Computed values

## Si2H6 adsorption on fluorinated β-Ga2O3(010) (2.9 F_t and 8.7 F_br per nm²), molecularly adsorbed at 0.73 per nm²
r2SCAN+rVV10 results
remark: the surface is metastable, as it has a lower form; at best metastable, as a reacted form is lower in r2SCAN+rVV10
vacuum-level change caused by the adsorbate: -0.71 eV

## Si2H6 adsorbed on amorphous HfO2 with 6.7 F per nm², molecularly adsorbed at 0.84 per nm²
r2SCAN+rVV10 results
remark: one small patch, and a learned potential made the glass; the surface is metastable, as it has a lower form
vacuum-level change caused by the adsorbate: -0.48 eV